Q: What does r2SCAN give for Fr$_2$CdH$_4$ (space group I4/mmm)?
A: The atomic volume is 21 Å3/atom.

Q: What does r2SCAN give for RbIBr2 (space group R-3m)?
A: The atomic volume is 38 Å3/atom.

Q: What does PBEsol give for TiSiC$_2$ (space group P6$_3$mc)?
A: The atomic volume is 12 Å3/atom.

Task: estimate the r2SCAN result for ScTaO4 (space group I-4m2).
Answer: atomic volume 13 Å3/atom

Task: estimate the PBEsol result for Y2C3N6 (space group C2/m) (-1.5% biaxial strain in the (001) plane).
Answer: atomic volume 12 Å3/atom

Task: estimate the PBEsol result for LiNaAl$_2$S$_4$ (space group I-4).
Answer: atomic volume 21 Å3/atom

Q: What does r2SCAN give for Hf$_4$AlC$_2$As (space group P-6m2)?
A: The atomic volume is 16 Å3/atom.

Task: estimate the HSE12s result for PtCu$_3$ (space group R-3m).
Answer: atomic volume 13 Å3/atom